DFT results

β-Si3N4(0001) (6.0 NH2/nm², 6.0 NH/nm²), C atom (in a molecule with no bond to the surface; bonded to 3 H and C; one of 12 alike) of intact adsorbed Hf(OtBu)4, surface coverage 0.67 nm⁻²; r2SCAN ΔSCF on r2SCAN+rVV10 geometries (remark: not checked against measurements); core-level C 1s binding-energy shift (relative to C bonded to 3 H and C in gaseous Hf(OtBu)4) -0.70 eV; initial-state part of the C 1s shift (relative to C bonded to 3 H and C in gaseous Hf(OtBu)4) 0.15 eV; final-state (screening) part of the C 1s shift (relative to C bonded to 3 H and C in gaseous Hf(OtBu)4) -0.85 eV
monoclinic ZrO2 [P2_1/c], F-F pair (F_{O}–F_{i}), charge +1, spin 1/2, on the O site with 3 Zr at a mean 2.09 Å, about C1 symmetry, nucleus: Zr with 7 O at 2.06 to 2.27 Å, 2.16 Å from the atom with the most spin; PBEsol on HSE06 geometries; quadrupole coupling eQVzz/h of ⁹¹Zr 15.7 MHz; net spin on the atom (in its Voronoi cell) -0.013 electrons
hydroxylated MgO(111), with 13.1 bridging OH per nm², Zr atom (bonded to 4 Cl, and to 3 O of the surface) of intact adsorbed ZrCl4, coverage 1.09 per nm²; PBEsol ΔSCF on r2SCAN+rVV10 geometries (remark: not checked against measurements; less sure for a transition metal in a compound); core-level Zr 3d5/2 binding-energy shift (relative to Zr bonded to 4 Cl in gaseous ZrCl4) -4.35 eV
wurtzite AlN, Si-vacancy pair (Si_{Al}–V_{N}), spin-polarized, total moment 0 μB at charge state +2 and 1 μB at charge state +1; HISS (remark: the pair isn't bound at some charges; such values missed their lab check); relaxation energy (charge +2, from the geometry of charge +1) 0.97 eV; Huang Rhys factor (charge +2, from the geometry of charge +1) 23; effective phonon energy (charge +2, along the +2/+1 configuration coordinate) 36 meV; relaxation energy (charge +1, from the geometry of charge +2) 1.02 eV; Huang Rhys factor (charge +1, from the geometry of charge +2) 22; effective phonon energy (charge +1, along the +2/+1 configuration coordinate) 41 meV
clean CoSi2(111) surface with Si–Co–Si trilayer termination, Si atom (bonded to 4 I, and to Si of the surface) of intact adsorbed SiI4, surface coverage 0.91 nm⁻²; PBEsol ΔSCF on r2SCAN+rVV10 geometries (remark: not checked against measurements; at best metastable, as a reacted form is lower); core-level Si 2p3/2 binding-energy shift (relative to Si bonded to 4 I in gaseous SiI4, after adding the adsorbate-free surface's work function) -2.58 eV
short-circuited metal-ferroelectric-metal capacitor of P4mm PbZr0.5Ti0.5O3(001) with SrO-terminated SrVO3(001) as the metal, thickness 17 cation planes, (Zr,Ti)O2 terminal planes, ordered Zr/Ti alloy, electrode cubic perovskite SrVO3 matched to the film lattice, ideal abrupt monodomain model; r2SCAN+rVV10 (remark: the same calculation in HSE06 missed its lab check; sensitive to spin; carriers spilled into the film in r2SCAN+rVV10, so barriers and fields reflect a pinned band edge, not the interface); electron barrier (interface that the polarization points away from) 1.64 eV; electron barrier (interface that the polarization points toward) -0.34 eV; hole barrier (interface that the polarization points away from) 1.20 eV; hole barrier (interface that the polarization points toward) 3.18 eV
wurtzite GaN, Au at an interstitial site (Au_{i}), charge +2, spin 1/2, about Cs symmetry, nucleus: N with 4 Ga at 1.92 to 1.95 Å, 2.91 Å from the atom with the most spin, mean of 2 alike; PBEsol on HSE06 geometries; isotropic ¹⁴N hyperfine coupling a 3.04 MHz; axial ¹⁴N hyperfine coupling b (A∥ = a + 2b) 2.24 MHz; net spin on the atom (in its Voronoi cell) 0.041 electrons
parallel bilayer of CdI2-type ZnBr2 on GaSe sliding from AbbA BcA to AbbA CaB stacking, sites labeled bottom to top, uppercase for anions and lowercase for cations, strained to the same lattice parameter; rev-vdW-DF2 (remark: not checked against measurements); lattice constant 3.768 Å; change in the electrostatic potential step (vacuum above minus below) 31.5 mV; switchable 2D polarization (half the magnitude of the change in the vertical dipole per area) 0.140 pC/m
an O vacancy holding one H in amorphous In-Y oxide (In:Y = 5:1); HSE06 (relaxed in HSE06) (remark: a learned potential made the glass; not checked against measurements; leaves out levels buried in the valence band; some of its traps are shallow in r2SCAN, and may ionise in a larger cell); standard deviation over sites of the filled Kohn-Sham defect level (charge -1) 0.27 eV
amorphous indium gallium zinc oxide with an atomic ratio of In:Ga:Zn = 1:1:2, Zn atom (neighbours O at 2.02, 2.07, 2.09, 2.09 and 2.31 Å; nearest metal Zn at 2.79 Å), pristine structure from quench run 8; r2SCAN ΔSCF (remark: not checked against measurements; a learned potential made the glass); core-level Zn 2p binding-energy shift (relative to its element's mean in the defect-free film) 0.18 eV
[Te(C4H2O6)(OH)4]2− in water, octahedral, singlet, ligand bound by 2 alcohol O; ligand, in any protonation state: L-tartrate; B3LYP-D4/C-PCM with no outer waters; O-H bond length of the most positive H 0.975 Å; zero-point energy 323.5 kJ/mol; coordination number of Te 6
the reaction AlCpCl2* → AlCpCl* + Cl* on Al/Cu-terminated θ-CuAl2(101); r2SCAN+rVV10//rev-vdW-DF2 (remark: this method puts whole depositions too far uphill); reaction energy (each species adsorbed separately) 0.04 eV
polar orthorhombic (Pca21) ZrO2 with Sc on 6.25% of the cation sites and W on 3.12% of the cation sites, stress-free, one quasi-random Zr29Sc2WO64 cell; HSE06 on r2SCAN+rVV10 geometries (remark: not checked against measurements); calculated band gap (counting any defect levels) 4.02 eV
amorphous Ga-Zn oxide (Ga:Zn = 5:1), Ga atom (bonded to 4 O at 1.82 to 1.96 Å), defect-free, quenched sample 6; r2SCAN with semicore states (remark: such values missed their lab check; a learned potential made the glass); quadrupole coupling C_Q of ⁷¹Ga -35.8 MHz
polar Pca2₁ phase of HfO2 with 3.12 cat.% Mg and 6.25 cat.% Nb, zero external stress, random alloy modelled by one Hf29Nb2MgO64 SQS; r2SCAN+rVV10; mean Bader charge of Nb 2.88 e; mean Bader charge of Hf 2.73 e; mean Bader charge of Mg 1.78 e; mean Bader charge of O -1.36 e
homogeneous gas reaction Ta(CH3)3Cl2 + F → Ta(CH2)(CH3)2Cl2 + HF (abstraction by F); ωB97X-D3(BJ); C-H distance (reacting bond in the first reactant) 1.10 Å; C-H Mayer bond order (reacting bond in the first reactant) 0.93; Hirshfeld charge on the Ta in the first reactant 0.68 e; Hirshfeld charge on the C at the reaction site in the first reactant -0.27 e
a Si vacancy with added 4 H near the interface of Si3N4 on Si(001), 1.2 Å into the Si from interface 1; HISS (remark: one site in one model; shallow levels aren't counted); stable charge across the gap of Si 0.00 e
diffusion of the interstitial Cu along the (0001) twin boundary in WC-type TaN; r2SCAN (remark: not checked against measurements); segregation energy from the same defect in bulk TaN (negative if bound) -0.03 eV
RhSi [Pnma], In migration by the vacancy mechanism, on Si's site, paired with a vacancy of Si, axes b < a < c; RPBE on r2SCAN geometries (remark: not checked against measurements; activation energies built on it missed their lab check); migration barrier (along [010]) 1.26 eV; upper bound on the migration barrier (in all three dimensions) 2.32 eV; top of the highest hop in which the guest moves (above the lowest guest-vacancy pair) 0.57 eV
wurtzite ZnO [P63mc], Tc on Zn's site, charge +3, spin 1, about C3v symmetry, nucleus: Tc with 5 O at 1.83 to 2.11 Å, part of the defect and with the most spin; r2SCAN on HSE06 geometries (remark: not checked against measurements); quadrupole coupling eQVzz/h of ⁹⁹Tc 41.0 MHz
zincblende GaAs, Sn on the As site (Sn_{As}), 1 × 10^20 defects per cm^3, each with charge +1 and 2 unpaired electrons, no phonon scattering by free carriers; HSE06 (partly with r2SCAN force constants) + T-matrix and Boltzmann transport (remark: the same calculation in r2SCAN missed its lab check on dopants that give free carriers; leaves out scattering by the defect's spin or reorientation; rough, as its electronic state depends on the k-points); lattice thermal conductivity at 300 K (with only the defect's mass change) 40.8 W/(m K)
alpha-Al2O3 [R-3c], C on O's site next to Ga on Al's site, charge +3, spin 1/2, about C1 symmetry, nucleus: C with 2 O at 1.40 to 1.42 Å, 1 Ga at 2.12 Å and 1 Al at 2.16 Å, part of the defect and with the most spin; r2SCAN on HSE06 geometries; net spin on the atom (in its Voronoi cell) 0.584 electrons
As vacancy near the Al2O3/In0.5Ga0.5As(001) interface with As termination, 1.1 Å into the In0.5Ga0.5As from interface 1, the upper As-terminated (001) face of In0.5Ga0.5As against Al2O3, at a site bonded to 1 Al + 1 Ga + 1 In; HSE06 (remark: one site in one model; shallow levels aren't counted); stable charge with the Fermi level at the VBM of In0.5Ga0.5As 3 e; stable charge with the Fermi level at the CBM of In0.5Ga0.5As 1 e
CH3C(C)NC on Al/Co-terminated CoAl(110) with 14.3 preadsorbed Al atoms/nm², 0.91 nm² of surface per periodic cell; RPBE//rev-vdW-DF2 (remark: the same calculation in rev-vdW-DF2 missed its lab check on clean surfaces); formation energy (against CH4(g), NH3(g) and H2(g)) 6.71 eV